DFT-HSE06 predicts that FrPb(CO3)F [P-6m2] has a computed bandgap of 4.6 eV. DFT-HSE06 predicts that K2CdBr3Cl [Immm] has a computed bandgap of 3.8 eV. DFT-HSE06 gives Cs2Rb3UO6 [C2/m] a computed bandgap of 0.9 eV. r²SCAN+rVV10 gives CsK2As [Fm-3m] a computed bandgap of 1.6 eV. DFT-HSE06 gives Pd2AuSb [P4/mmm] a computed bandgap of 0.0 eV. DFT-HSE06 gives Rb4AcPa3O12 [Im-3m] a computed bandgap of 0.0 eV. DFT-HSE06 gives Na3TlO2 [Pnma] a computed bandgap of 2.7 eV. r²SCAN+rVV10 gives CsRb3Ag2Bi2 [Pm] a computed bandgap of 1.1 eV. DFT-HSE06 gives Ac2O2(SO4) [C2/c] a computed bandgap of 6.3 eV. DFT-HSE06 predicts that Y8SnGe5 [I-4] has a computed bandgap of 0.0 eV. DFT-r2SCAN gives Ca3Zn2Ge4 [C2/m] a computed bandgap of 0.0 eV. DFT-HSE06 predicts that WFe4Pt [F-43m] has a computed bandgap of 0.0 eV. DFT-HSE06 gives Ce3CmV4O16 [C222] a computed bandgap of 1.9 eV. r²SCAN+U predicts that Co2P2O7 (cobalt pyrophosphate) [P-1] has a computed bandgap of 3.7 eV. DFT-HSE06 predicts that AmBr2F [Cm] has a computed bandgap of 2.5 eV. DFT-HSE06 predicts that Cs2CaMgP2 [P-4m2] has a computed bandgap of 2.2 eV. DFT-HSE06 gives CdCrO4 (cadmium chromate) [C2/m] a computed bandgap of 3.8 eV. DFT-HSE06 predicts that Se (selenium) [Pbam] has a computed bandgap of 0.0 eV. In experiments on Se (hexagonal, P3121), the band gap is 1.74 eV (300 K, direct). DFT-HSE06 gives CuMn2Fe3(PO4)6 [P1] a computed bandgap of 1.5 eV. DFT-HSE06 predicts that KHBr [C2/m] has a computed bandgap of 6.2 eV. DFT-HSE06 gives CsUPo2 [P6_3/mmc] a computed bandgap of 1.2 eV. DFT-HSE06 gives KHg2ZnF8 [P-1] a computed bandgap of 0.0 eV. DFT-r2SCAN predicts that Ca2PtIn6 [P-3m1] has a computed bandgap of 0.0 eV. r²SCAN+U+rVV10 gives Na2MoBr6 [R-3] a computed bandgap of 0.8 eV.